Fe2Ga2TiN5 (space group P1)
functional: r²SCAN
volume: 11.6 Å³ per atom

KAu3S2 (space group P-3m1)
functional: an optimally tuned hybrid with spin-orbit coupling
theoretical Eg: 2.58 eV

cyanogen chloride (space group Pmmn)
functional: HSE
theoretical direct band gap: 7.36 eV

AsGe₃P₂Rh (space group Cm)
functional: r²SCAN
crystallographic density Dx: 5.88 g/cc
energy above the convex hull of competing phases: 26 meV per atom
cohesive energy of the solid: 4.14 eV atom⁻¹

MgO₃Pt (space group R3̄)
functional: PBEsol, Reuss's bound at 300 K
PBEsol Reuss bulk modulus KR at 300 K: 159 GPa

ClRhS (space group P6₃mc)
functional: r2SCAN+D4
crystallographic density Dx: 4.93 g/cc

potassium hexabromoosmate (space group I4/mmm)
functional: a test of r2SCAN+rVV10's magnetic order (no splitting calculated)
mean altermagnetic spin-splitting energy calculated with the HSE06 hybrid functional: 0.000 eV

CrK₂O₆Os (space group Fm3̄m)
functional: r²SCAN
formation enthalpy: -1.73 eV atom⁻¹